Simulation summary

strontium indium selenide SrIn2Se4 in Cccm by r2SCAN+rVV10 => mean Bader basin volume V_Bader of Sr 20.1 Å³, mean Bader basin volume V_Bader of In 19.3 Å³, mean Bader basin volume V_Bader of Se 35.2 Å³